First-principles data

At the PBEsol+DMFT level, tetragonal Mn₂FeInN [#123] shows a largest lasting moment of a d shell in the paramagnet of 1.893 μB and a largest instantaneous moment of a d shell of 2.618 μB.
According to PBEsol+DMFT, hexagonal VZnGa [#194] (pressurized to 1.5 GPa) has a largest lasting moment of a d shell in the paramagnet of 1.305 μB, a largest instantaneous moment of a d shell of 2.311 μB and a mass enhancement of the quasiparticles of 2.544.
At the PBEsol+DMFT level, SiMnSe4 [C2/m] (+0.5% biaxial strain in the (100) plane) shows a largest lasting moment of a d shell in the paramagnet of 3.142 μB and a largest instantaneous moment of a d shell of 3.379 μB.
According to PBEsol+DMFT, RuAl3 [P63/mmc] has a largest lasting moment of a d shell in the paramagnet of 0.042 μB, a largest instantaneous moment of a d shell of 1.359 μB and a mass enhancement of the quasiparticles of 1.052.